Calculated properties

C₁₀H₈N₂O₂ in C2/c, no. 15 by r²SCAN+rVV10 -> density of states effective mass for electrons 11 m₀, effective density of states in the conduction band at 300 K 9.2e+20 cm⁻³, spacing of the two lowest CBs 0.00 eV, effective hole mass 8.4 m₀, hole DOS mass m_dh 14 m₀, hole effective density of states (Nv) at 300 K 1.3e+21 cm⁻³
Ba2MnHfO6 in Fm-3m by r²SCAN+U -> density of states effective mass for electrons 13 m₀, effective density of states in the conduction band at 300 K 1.2e+21 cm⁻³, separation between the lowest conduction band and the next one of the same spin 0.00 eV, effective hole mass 2.2 m₀, hole DOS mass m_dh 6.9 m₀, hole effective density of states (Nv) at 300 K 4.5e+20 cm⁻³
kyawthuite (BiSbO₄) by r²SCAN -> density of states effective mass for electrons 0.91 m₀, effective density of states in the conduction band at 300 K 2.2e+19 cm⁻³, spacing of the two lowest CBs 1.04 eV, effective hole mass 0.98 m₀, hole DOS mass m_dh 1.7 m₀, hole effective density of states (Nv) at 300 K 5.5e+19 cm⁻³
Np₂N₂Se in P-3m1, no. 164 by r²SCAN -> density of states effective mass for electrons 5.0 m₀, effective density of states in the conduction band at 300 K 2.8e+20 cm⁻³, separation between the lowest conduction band and the next one of the same spin 0.27 eV, effective hole mass 1.6 m₀, hole DOS mass m_dh 3.7 m₀, hole effective density of states (Nv) at 300 K 1.8e+20 cm⁻³
Cs₂ThCl₈ in C2/m, no. 12 by r²SCAN+rVV10 -> density of states effective mass for electrons 20 m₀, effective density of states in the conduction band at 300 K 2.2e+21 cm⁻³, spacing of the two lowest CBs 1.58 eV, effective hole mass 4.9 m₀, hole DOS mass m_dh 4.0 m₀, hole effective density of states (Nv) at 300 K 2e+20 cm⁻³
C₂H₄N₄O₃S in P2₁/c, no. 14 by r²SCAN+rVV10 -> density of states effective mass for electrons 1.6 m₀, effective density of states in the conduction band at 300 K 5e+19 cm⁻³, spacing of the two lowest CBs 0.27 eV, effective hole mass 3.3 m₀, hole DOS mass m_dh 3.4 m₀, hole effective density of states (Nv) at 300 K 1.6e+20 cm⁻³
K2PdTe3O12 in R-3m by r²SCAN -> density of states effective mass for electrons 4.8 m₀, effective density of states in the conduction band at 300 K 2.6e+20 cm⁻³, spacing of the two lowest CBs 0.35 eV, effective hole mass 3.8 m₀, hole DOS mass m_dh 8.8 m₀, hole effective density of states (Nv) at 300 K 6.5e+20 cm⁻³
ZnMnP2O7 in P-1 by r²SCAN+U -> density of states effective mass for electrons 0.46 m₀, effective density of states in the conduction band at 300 K 8e+18 cm⁻³, separation between the lowest conduction band and the next one of the same spin 1.05 eV, effective hole mass 16 m₀, hole DOS mass m_dh 13 m₀, hole effective density of states (Nv) at 300 K 1.2e+21 cm⁻³